Calculated properties

With HSE06 on r2SCAN geometries, we obtain for an In atom (neighbours O at 2.06, 2.10, 2.15, 2.19 and 2.21 Å; nearest metal Ga at 2.99 Å; 2.48 Å from the defect) at an O vacancy (charge +1; the missing O was bonded to 1 In, 1 Ga and 1 Zn; nearest metals Zn at 1.7 Å, Ga at 2.1 Å, In at 2.5 Å, Ga at 3.2 Å and Ga at 3.5 Å) in a-InGaZnO₄ model prepared by cooling at 270 K/ps (remark: not checked against measurements; a learned potential made the glass; this method's Ga and In couplings were 30 to 70% too small in two measured radicals; the isotropic part lacks core polarization; this form is never the stable one in HSE06) a ¹¹⁵In isotropic hyperfine coupling constant of 81.0 MHz, a ¹¹⁵In hyperfine coupling tensor principal component (smallest in magnitude) of 69.0 MHz, a principal hyperfine parameter A_ii of ¹¹⁵In (second largest in magnitude) of 69.0 MHz and a principal value of A(¹¹⁵In) with the largest magnitude of 105 MHz.